1. Pd3In in Pm-3m, Cu substituting for Pd, 1 in 24: SOGGA11 (remark: doubtful: it includes the strain energy of another functional's geometry) energy of substitution 0.06 eV
2. CoB(110) surface in I41/amd, film thickness 5.2 Å: r2SCAN+rVV10 density of states within about 0.2 eV of the Fermi energy 0.621 states/eV per atom
3. GaIn3Te3S in Cm, S(In)[0] center (4-fold site), vs. pure elements, 32 atoms/cell: PET-OMat-S (machine-learned potential) E_form 2.07 eV
4. Cu2GeTe3 in Imm2: HSE06 hybrid DFT density of states within about 0.4 eV of the Fermi energy 0.092 states/eV per atom
5. Co2NbTa(010) surface in P21/m, film thickness 5.9 Å: DFT (PBEsol) E_vac − EF 4.50 eV
6. NbTa2TiC4 in R3m, Ti(Ta)[0] center (site 2 of 2), 32-atom supercell: r2SCAN meta-GGA mean radial displacement of the defect's first coordination shell (positive outward) -0.013 Å, maximum host-atom displacement 0.016 Å
7. NiCoRu2(11-20) surface in P-6m2, film thickness 3.9 Å: PBEsol+SOC γ_surf 3.12 J/m²
8. β-AlAgO2, Na(Ag) center, on 1 of 8 sublattice sites: HSE12 computed max. energy gap near EF 3.040 eV, computed energy gap between occupied and unoccupied states 3.040 eV [measured: undoped AlAgO2 (orthorhombic β, Pna21): band gap = 2.95 eV]
9. Pd2Nb5 in I4/mmm: DFT (PBEsol) lowest zone-centre optic mode frequency (negative when imaginary) 64.13 cm-1
10. Ni2La2GeAs in P-6m2, Si(Ge) center, on 1 of 4 sublattice sites: r2SCAN meta-GGA density of states within about 0.4 eV of the Fermi energy 0.653 states/eV per atom
11. V2Ca2O7 in C2/m: MACE-MPA-0 (machine-learned potential) (remark: without LO-TO splitting) highest Γ-point phonon frequency 907 cm-1
12. MgCaP(100) surface in I4/mmm, film thickness 8.2 Å: TASK EA 2.50 eV